Fr2KAlCl6 (Fm-3m), (110) surface, 15.0 Å film
functional: PBEsol
ionization energy: 6.29 eV

Cu2HgSiSeTe3 (010) surface (Cm, #8), 4.3-Å-thick slab
functional: LDA
remark: doubtful: the cells may differ in a second way, such as a distortion that only some of them made, so their differences needn't come from the stated change
ionization energy: 5.32 eV

CdZn3Te4 (11-20) surface (R3m, #160), 4.4-Å-thick slab
functional: PBEsol+D3
ionization energy: 5.51 eV

CdZn3S4 (R3m), (11-20) surface, 5.8 Å film
functional: HISS
ionization energy: 7.08 eV

SiTe2, Sn on the Si site in a sheet, 1 out of 8
functional: r²SCAN
remark: doubtful
ionization energy: 5.42 eV

CaTlI3 (P2_1/m, #11), nanosheet, 1L
functional: HSE06
ionization energy: 6.46 eV

Al4P2AsSb (11-20) surface (P3m1, #156), 10.0-Å-thick slab
functional: PBEsol
ionization energy: 5.02 eV

CaIrO4 (010) surface (P2_1/c, #14), 10.3-Å-thick slab
functional: r²SCAN
ionization energy: 5.02 eV